{"compound": "4H-silicon carbide", "space_group": "P6₃mc, No. 186", "system": "Cl_C, 4H polytype, charge 0, Cs symmetry, atom: the defect's Cl, with 4 Si as neighbours", "method": "HSE06 at r2SCAN's lattice", "Einstein wavenumber ν̃_E in the stiffest direction with the remaining atoms held fixed [1/cm]": 300}
{"compound": "corundum (aluminum oxide)", "system": "Be_Al, charge -1, C3 symmetry, atom: the defect's Be, with 3 O as neighbours", "method": "PBEsol at r2SCAN's lattice", "Einstein wavenumber ν̃_E in the stiffest direction with the remaining atoms held fixed [1/cm]": 662}
{"compound": "hexagonal La2O3", "space_group": "P-3m1", "system": "Si on La's site next to interstitial H, charge +2, C1 but nearly Cs symmetry, atom: the defect's H, with 1 O and 3 La as neighbours", "method": "r²SCAN", "remark": "may depend on the cell's size and k-points", "Einstein wavenumber ν̃_E in the stiffest direction with the remaining atoms held fixed [1/cm]": 3457, "Einstein wavenumber along the intermediate principal axis (all other atoms fixed) [1/cm]": 824, "lowest vibrational wavenumber from the single-atom partial Hessian (all other atoms frozen) [1/cm]": 644}
{"compound": "wurtzite beryllium oxide", "system": "B_Be, charge +1, C3v symmetry, atom: the defect's B, with 4 O as neighbours", "method": "RPBE at r2SCAN's lattice", "Einstein wavenumber ν̃_E in the stiffest direction with the remaining atoms held fixed [1/cm]": 831}
{"compound": "cubic diamond (carbon)", "system": "nearest-neighbor B_C–B_C pair, charge 0, D3d symmetry, atom: one of the defect's two B, with 3 C and 1 B as neighbours", "method": "r²SCAN", "Einstein wavenumber ν̃_E in the stiffest direction with the remaining atoms held fixed [1/cm]": 1043, "Einstein wavenumber along the intermediate principal axis (all other atoms fixed) [1/cm]": 1031, "lowest vibrational wavenumber from the single-atom partial Hessian (all other atoms frozen) [1/cm]": 645}